First-principles data

crystal, system, method, remark, result
"(001)-oriented silicon (2×1 surface, bare apart from the active site)", "band of the bend of GeH bonded to three Si (2 modes per cell) at the reacting site before the step Cl* + H* → HCl(g) (at neighbouring atoms of two dimers in one row (Si-Cl and Ge-H)), A_cell = 2.4 nm²", r²SCAN+rVV10, -, intensity-weighted mean harmonic frequency 567 cm-1; ω_harm (D in place of H) 404 cm-1
amorphous SiO₂ slab bearing 4.1 OH per square nanometer of surface, "band of the O-H stretch of hydrogen-bonded OH bonded to Si (the 2nd highest in wavenumber of 3 such; one mode per cell) at the reacting site after the step O-H* + SiMe3(NMe2) → O-SiMe2(NMe2)* + CH4, A_cell = 1.5 nm²", r²SCAN+rVV10, "such values missed their lab check in r2SCAN+rVV10; one small patch, and a learned potential made the glass; noisy force constants; the product may have lower forms", wave number (harmonic) 3347 cm-1; ω_harm (D in place of H) 2442 cm-1